[r²SCAN+rVV10] hydroxylated α-Al2O3(0001) termination with 15.3 μ-OH/nm², surface O atom (bonded to H and 2 Al, and to Ti of the adsorbate; donating 2 H bonds to O; level with the adsorbate-free surface's top heavy atom; O-Al 1.89 to 2.00 Å, O-adsorbate Ti 2.12 Å) beside the adsorbed product of the step O-H* + TiCl4 → O-TiCl3* + HCl, coverage = 0.73/nm2 (remark: the product may have lower forms): oxygen–hydrogen bond length = 0.98 Å, H···O length of the shortest donated hydrogen bond = 2.05 Å
[harmonic transition-state theory on rev-vdW-DF2] reaction of adsorbed cyclo[C(CHCH)CH(O)CHCHCHCH] with adsorbed O to adsorbed cyclo[C(CHC)CH(O)CHCHCHCH] and OH on Ru(10-15) (remark: this method missed its lab check on barriers): base-10 logarithm of the per-site forward rate constant in s⁻¹ at 200 °C and unit coverages = -1.2, base-10 logarithm of the per-site forward rate constant in s⁻¹ at 300 °C and unit coverages = 1.3, base-10 logarithm of the per-site forward rate constant in s⁻¹ at 400 °C and unit coverages = 3.0, log10 of the backward rate constant in site⁻¹ s⁻¹ at 300 °C and unit coverages = -2.1
[one-shot HSE06 on r²SCAN+rVV10 orbitals and geometries] free-standing Hf0.5Zr0.5O2 slab (parent phase: polar orthorhombic Pca21, orientation: (010), cation layers: 6), polar c axis, layer-by-layer Hf/Zr ordering, 2 adsorbed H2O per face per 27 Å² surface unit cell (remark: the same calculation in r2SCAN+rVV10 missed its lab check): surface energy γ (mean of both faces, relative to the crystal and free H2O at 0 K) = -0.02 J m-2, adsorption energy per H2O relative to the bare film (negative if favorable) = -1.538 eV
[HSE06] indium-doped wurtzite Al0.67Sc0.33N (8.33% of cation sites), σ = 0, single SQS configuration, Al28Sc16In4N48 (remark: this method missed its lab check): calculated bandgap energy (counting any defect levels) = 4.33 eV
[RPBE] the (301)[010] symmetric tilt grain boundary in β-Sn (remark: the same calculation in r2SCAN missed its lab check; may depend on the cell's size; sensitive to the k-points): specific grain boundary energy = 0.061 J m-2
[r²SCAN+rVV10] free-standing (210) slab of antipolar orthorhombic (Pbca) ZrO2 with 7 cation layers, indexed with a = 10.1 Å, b = 5.3 Å, c = 5.1 Å, no adsorbates (remark: not checked against measurements): ⟨dM–O⟩ for μ_2-O at the higher-E_vac surface = 2.01 Å, mean Bader charge qB of oxygen with 2 cation neighbours at the face where the vacuum level is higher = -1.27 e, ⟨dM–O⟩ for μ_3-O at the higher-E_vac surface = 2.16 Å, mean Bader charge qB of oxygen with 3 cation neighbours at the face where the vacuum level is higher = -1.32 e
[ωB97M-V//ωB97X-D3(BJ) (ωB97X-V for some structures)] gas-phase oxidative addition Ru(PhEt) + H2 → RuH2(PhEt), PhEt: ethylbenzene (remark: this method missed its lab check on transition metals' reaction enthalpies): enthalpy change from reactants to products at 298 K = -133.9 kJ/mol, reaction Gibbs energy ΔrG at 100 °C and 1 bar = -87.3 kJ/mol, reaction Gibbs energy ΔrG at 200 °C and 1 bar = -74.3 kJ/mol, reaction Gibbs energy ΔrG at 300 °C and 1 bar = -61.1 kJ/mol, reaction Gibbs energy ΔrG at 400 °C and 1 bar = -47.8 kJ/mol
[RPBE//r²SCAN+rVV10] GaF3(01-12), fivefold site, reaction Ga(HCOO)* + 2 F* → Ga vacancy + GaF2(HCOO)(g) at a top Ga atom (originally bonded to 5 F), 2.01 nm² surface cell (remark: not checked against measurements): etch product desorption energy = 2.47 eV
[HSE06 on r²SCAN geometries] low-density amorphous structure of InGaZnO4 at 4.75 grams per cubic centimetre, O atom (bonded to 1 In and 2 Ga; 3.88 Å from the defect) at an O vacancy holding one H (charge +1; as H on metal; the missing O was bonded to 2 In and 1 Zn; nearest metals In at 1.7 Å, In at 2.4 Å, Ga at 3.1 Å, Zn at 3.3 Å and In at 3.6 Å) (remark: such values missed their lab check; a learned potential made the glass): ¹⁷O NMR quadrupolar coupling parameter C_Q = 5.57 MHz
[HISS] baddeleyite-type hafnia, bismuth atom occupying a hafnium lattice site, M_tot = 0 μ_B at q = +1, M_tot = 1 μ_B at q = 0 (remark: one charge is never the lowest (negative U); such barriers missed their lab check, and real ones can be far lower): classical e⁻ capture barrier (CCD curve crossing, q_initial = +1) = 1.27 eV, nonradiative electron capture barrier in the Marcus approximation, charge state +1 before capture = 1.34 eV
[RPBE-D3//r²SCAN+rVV10] SiCl4 adsorbed on GaN(0001), with three F for every four top Ga atoms, coverage 0.95 per nm², intact (remark: not checked against measurements; partly dissociated, with a bond stretched by over 18%; the slab has an unscreened polarization field; at best metastable, as a reacted form is lower in r2SCAN+rVV10; a bond of the surface opens): E_ads (negative for stable adsorption) = -0.71 eV
[optB88-vdW//r²SCAN+rVV10] TiN(111) capped by 1 ML O in the next-layer N positions, with one in three O bearing H, bis(ethylcyclopentadienyl)ruthenium adsorbed on a full inhibitor layer of trimethoxy(propyl)silane (bound by Si(nPr)(OMe)3 + H* → SiC5H13O2* + CH4O; 1.8 per nm²), 1.62 nm² supercell (remark: not checked against measurements): E_ads of the molecule (negative = bound) = -1.03 eV
[r2SCAN] a-HfO2 between two Ti3AlC(001) contacts, Ti atom (bonded to 1 O at 1.95 Å, 1 C at 2.06 Å and 4 Al at 2.79 to 3.04 Å; in the electrode's outer plane) in a stack (remark: one small model of the interface; the stack's own moments are left out): ground-state net Bader charge on the titanium atom = 1.22 e
[HSE06] zinc-blende Si0.5Ge0.5, mercury atom occupying a silicon lattice site, chemically ordered alloy, total spin moment of 2 μ_B in the 0 charge state and 1 μ_B in the -1 charge state (remark: the spin is unsure; the carrier changes its orbital on the way; such barriers missed their lab check, and real ones can be far lower): nonradiative electron capture barrier in the Marcus approximation, charge state 0 before capture = 1.11 eV
[PBEsol on HSE06 geometries] m-phase HfO2(001) on an amorphous SiO2 layer, O vacancy with added 2 H (charge +2; 0.9 Å into the monoclinic HfO2 from the interface; nearest its centre are H at 1.0 Å, O at 1.8 Å and Hf at 1.9 Å) in a stack (remark: atoms' shifts narrowly missed their lab check; one small model of the interface): defect-induced O 1s XPS binding energy shift in the initial-state approximation for the one atom of the highest-valued of 3 types located 3.0 Å from the center of the defect = 0.90 eV, defect-induced initial-state O 1s core-level shift for one atom 3.4 Å from the defect center = 0.94 eV, defect-induced initial-state Hf 4f core-level shift for one atom 3.4 Å from the defect center = 0.51 eV, defect-induced O 1s core-level binding energy shift (initial-state approximation, single atom at 3.5 Å from the defect centre, lower-valued of 2 groups there) = 0.48 eV, initial-state O 1s core-level shift (CLS) in binding energy due to the defect for a single atom at 3.5 Å from its centre (higher in value of 2 inequivalent sites there) = 0.58 eV, defect-induced initial-state O 1s core-level shift for one atom 3.6 Å from the defect center = 0.57 eV
[LDA] polar orthorhombic (Pca21) Hf0.25Zr0.75O2 with Ce on 6.25% of the cation sites, stress-free, one quasi-random Zr23Hf7Ce2O64 cell, single domain, axis 1 the long one and 3 along the polarization as counted from fluorite (remark: not checked against measurements): d33 = -3.8 pm/V, d31 = -0.5 pm/V, d32 = -2.7 pm/V, d15 = -1.4 pm/V, d24 = 8.9 pm/V, thin-film piezoelectric coefficient d33,f along c, substrate-clamped = -4.92 pm/V
[RPBE//rev-vdW-DF2] the reaction SiN(CH3)2* + H* → HN(CH3)2* + Si* on Si-terminated NbSi2(10-12) (remark: not checked against measurements): reaction energy with each species adsorbed separately = 0.49 eV
[r²SCAN-D4//ωB97X-D3(BJ)] gaseous ZnMeBr, name: bromo(methyl)zinc (remark: not checked against measurements): adiabatic ionization energy (AIE) = 9.99 eV, EA (adiabatic) = 0.35 eV, E(neutral) − E(anion) at the anion's equilibrium geometry = 1.43 eV
[LAK] oxygen vacancy in an O-rich W(110)/a-HfO2/W(110) stack (6.2 additional O per nm²), site in the amorphous HfO2 film with 4 Hf bonds, 5.6 Å from the electrode's outermost plane at interface 2, 8.8×10¹³ cm⁻² (remark: one site in one model; only metastable here): defect charge state q at the Fermi level of the electrode = 0.00 e, number of electrons transferred from the defect to the electrode (Bader) = 0.07
[a mean-field microkinetic model on r²SCAN+rVV10//rev-vdW-DF2 (worse than guessing on published processes)] thermal ALD of Mo3Si on Si-terminated Mo3Si(110) from Mo((CH3)3CN)2(N(CH3)2)2, then SiCl4, then H2, doses: 10 Pa for 2 s then 100 Pa for 10 s then 100 Pa for 10 s, with 5 s purges (remark: this model missed its lab check; growth from the precursor alone may be false; the model has no sink for the precursor's carbon, so any that stays limits growth; saturation is unsure, as dense layers rebuild the surface; no growth of Mo3Si, with solid Si3N4 favoured; that may be false, as this functional puts deposition too far uphill; not yet steady): net growth per cycle of molybdenum at a deposition temperature of 100 °C = 0.00 atoms/nm², net growth per cycle of silicon at a deposition temperature of 100 °C = 0.14 atoms/nm²
[harmonic transition-state theory on rev-vdW-DF2] reaction Ni(dmap)* + O* → Ni(CH3N(CH3)CH2C(CH3)O)* + OH* on Ni(111), dmap: 1-dimethylamino-2-propoxide (remark: this method missed its lab check on barriers): base-10 logarithm of the per-site forward rate constant in s⁻¹ at 200 °C and unit coverages = 2.5, base-10 logarithm of the per-site forward rate constant in s⁻¹ at 300 °C and unit coverages = 4.4, base-10 logarithm of the per-site forward rate constant in s⁻¹ at 400 °C and unit coverages = 5.8, log10 of the backward rate constant in site⁻¹ s⁻¹ at 300 °C and unit coverages = 5.4
[DD-r²SCAN] beta-Si3N4 (space group P63/m), Os on Si's site, net spin 2 μB at charge -4 and 1 μB at charge -5, in a metastable form at charge -5 (remark: one charge is never the lowest (negative U); the spin is unsure; an unsure charge correction): (4-/5-) CTL above the VBM = 5.90 eV, (4-/5-) CTL below the CBM = 1.05 eV
[HSE06 + transition-state theory with a kT/h prefactor] an O vacancy near the interface of amorphous HfO2 on amorphous InGaZnO4, 1.5 Å into the amorphous HfO2 from interface 2, total charge 0, reaction: the O vacancy + H2 → 2 H on its cations (remark: one path at one site in one model; not checked against measurements): log10 of the backward rate constant in s⁻¹, including ZPE correction, at 125 °C = -0.5, log10 of the backward rate constant in s⁻¹, including ZPE correction, at 400 °C = 5.2
[HSE06 on r²SCAN+rVV10 geometries] HfO2 with the monoclinic P21/c structure and dual cation substitution by Gd (12.5%) and Ta (12.5%), σ = 0, single SQS configuration, Hf24Gd4Ta4O64 (remark: not checked against measurements; 4f levels left out): HOMO offset relative to the polar orthorhombic Pca2_1 phase, with levels aligned at the anions = 0.00 eV, anion-aligned conduction band edge, with the polar Pca21 phase's conduction band edge as zero = -0.20 eV
[ωB97M-V//ωB97X-D3(BJ)] gas-phase ion-pair formation e⁻ + Ti(NMe2)(OH)3 → Ti(OH)3⁺ + NMe2⁻ + e⁻ (remark: not checked against measurements): thermodynamic energy threshold E_thr at 0 K = 9.85 eV
[r²SCAN + Boltzmann transport with a constant mean free path] cubic Mg4Rh7As6 (space group Im-3m), crystal structure from r2SCAN (remark: this method missed its lab check; the bands' parts of the mean Hall coefficient nearly cancel, so unequal scattering could change even its sign): ordinary low-field Hall coefficient RH at 295 K (negative for electrons) = 2.02 ×10⁻¹⁰ m³/C
[r²SCAN+rVV10] coherently strained Ta on Al(100): lattice misfit of the film to the substrate, relative to the film's own bcc (100) (positive = film under tensile strain) = -14.4 %, in-plane misfit strain with respect to fcc (100) of the same atomic volume (positive in tension) = -3.9 %
[r²SCAN-D4//ωB97X-D3(BJ)] gaseous MoCp(CO)2(NO), name: dicarbonyl(cyclopentadienyl)(nitrosyl)molybdenum (remark: not checked against measurements; the double hybrid and the other functionals disagree): VIE = 7.85 eV, adiabatic ionization energy (AIE) = 7.68 eV
[PBEsol] wurtzite AlN with Be on 16.7% of the cation sites and Zr on 16.7% of the cation sites, stress-free, one quasi-random Al32Be8Zr8N48 cell: longitudinal wave velocity along the c axis at constant electric displacement = 8.69 km/s
[LAK on r²SCAN geometries] 4H polytype of SiC (P6₃mc) with boron substituted for 2.78% of its silicon atoms (1.3×10²¹ dopants per cm³), uncharged dopants in a regular array, each on a hexagonal site next to 4 carbon atoms, r2SCAN lattice as before doping, 3m symmetry at the dopant, SOC ignored (remark: not checked against measurements; another form is close in energy, and other methods may prefer it): free holes per dopant = 1
[r2SCAN] Si occupying a Ru site at the coincidence-site-lattice Σ9 (221)[1-10] symmetric tilt boundary in CsCl-type RuAl, solute at the most compressed Ru site of the GB, 1 atom per 0.80 nm² (remark: not checked against measurements; the solute relaxes over 1 Å off that site): segregation energy relative to a substitutional site in bulk RuAl (negative = favorable segregation) = -1.06 eV
[HISS] interstitial O2 molecule in a-InGaZnO of composition In:Ga:Zn = 2:1:3, at a site beside a void where it rests at charge 0 as a triplet O2 molecule, with O bonded to Zn at 2.32 Å, and O bonded to Zn at 2.35 Å (remark: a learned potential made the glass; not checked against measurements, and a related check on crystals missed; one site in one model): (-/2-) CTL below the CBM = 1.30 eV